DFT results

DFT (r2SCAN) predicts that a neutral carbon vacancy defect (site 1 of 6) in trigonal Ta3NbV2C6 (P3m1) (48-atom supercell, referenced to the pure elements) has a ΔEf of 0.57 eV.
DFT (PBEsol) predicts that tetragonal MgYPt2(110) (P4/mmm) (9.8 Å thin film) has an E_surf of 1.14 J/m2.
DFT (PBEsol) gives Ba3Ag3Al2CdGe6 (F222) (remark: doubtful: it relaxed to a cell whose proportions differ from the given one's by over 8%) an average volume per atom of 22.4 Å³ per atom.
BEEF-vdW gives Pb substituting for In (next to 1 As and 3 P) in In2Ga4PAs5 (P3m1) (25% Pb) (remark: doubtful) a net spin magnetization integrated over the cell of 0.441 Bohr magnetons and a maximum local spin moment of 0.088 Bohr magnetons.
hybrid DFT (HSE06) gives the (100) surface of In3BiTe4 (I4/mmm) (9.4 Å film) a mean density of states in a window of roughly ±0.2 eV centred on EF of 0.486 states/eV per atom.
r2SCAN+rVV10 predicts that cubic Sc2RhZn (Fm-3m) has an E_form of -0.71 eV atom⁻¹.
r2SCAN+D3(BJ) gives a neutral bismuth vacancy defect (next to 2 S and 4 Te) in a sheet of Bi2Sb2STe5 (20-atom supercell, referenced to the pure elements) (remark: doubtful: it includes the strain energy of another functional's geometry) a ΔEf of 1.86 eV.
DFT (PBEsol) predicts that tetragonal Ba2Sr4TiO8 (I4/mmm) has a CBM effective mass of 0.56 m_0.
DFT (r2SCAN) gives neutral antisite lead on the cadmium sublattice in monoclinic Cs3RbCd2Pb2 (Pm) (32-atom host supercell) a mean radial displacement of the defect's first coordination shell (positive outward) of 0.036 Å and a largest displacement magnitude among host-lattice atoms of 0.273 Å.
DFT (r2SCAN) gives a neutral antimony vacancy defect in hexagonal CaSb (P6_3/mmc) (32-atom simulation cell, Sb-rich chemical potentials) (remark: doubtful) a ΔEf of 0.70 eV.
SevenNet-0 (machine-learned potential) gives a neutral native germanium interstitial in tetragonal La2Co2GeSi (P4mm) (24-atom supercell, referenced to the pure elements) a ΔEf of 0.61 eV.
hybrid DFT (HSE06) predicts that monoclinic Rb4Hg2O(010) (C2/m) (4.2 Å thin film) (remark: doubtful: it includes the strain energy of another functional's geometry) has an E_surf of 0.11 J/m2.
r2SCAN+rVV10 predicts that monoclinic SnGeHf2Br12 (C2/m) has an enthalpy of mixing ΔH_mix from the C2/m end members SnHfBr6 and GeHfBr6 of 1.222 meV/atom.
hybrid DFT (HSE06) gives monoclinic MgCd2Te3(010) (Cc) (13.7 Å thin film) a valence band maximum below the vacuum level of 5.93 eV.
DFT (r2SCAN) gives tetragonal MgCuAgI4 (I-4) an incompressibility of 17 GPa.
DFT (r2SCAN) predicts that Zr substituting for Nb in NbPd2 (Immm) (1 in 9) has a mean density of states in a window of roughly ±0.4 eV centred on EF of 0.607 states/eV per atom.
r2SCAN+SOC predicts that tetragonal ZrCu2Si2 (I4/mmm) has a mean density of states in a window of roughly ±0.2 eV centred on EF of 0.243 states/eV per atom.
revTPSS predicts that a neutral germanium vacancy defect (site 2 of 5) in orthorhombic SnGe11 (C222) (24-atom simulation cell, Sn-rich chemical potentials) (remark: doubtful: it includes the strain energy of another functional's geometry) has a ΔEf of 2.16 eV.
SevenNet-l3i5 (machine-learned potential) gives monoclinic Pt4Ni5 (C2/m) (remark: without LO-TO splitting) a highest Γ-point phonon frequency of 216 cm⁻¹.
DFT (r2SCAN) gives a gallium-on-silicon substitution in monoclinic Ca3Pt4Si2 (C2/m) (on 1 of 6 sublattice sites) a substitution energy E_sub of 0.25 eV.
hybrid DFT (HSE06) predicts that IrIn2 (I4/mcm) has a mean density of states in a window of roughly ±0.2 eV centred on EF of 0.386 states/eV per atom.
r2SCAN+rVV10 predicts that tetragonal Au5Ag4Ge (P4/mmm) has a mean density of states in a window of roughly ±0.2 eV centred on EF of 0.302 states/eV per atom.
MGGAC predicts that monoclinic Mg3Se2Te(010) (Cc) (13.0 Å thin film) has a valence band maximum below the vacuum level of 6.71 eV.
DFT (PBEsol) gives an indium-on-vanadium substitution in zircon-type LuVO4 (on 1 of 6 sublattice sites) (remark: doubtful: the cell isn't fully relaxed) a substitution energy E_sub of 9.42 eV.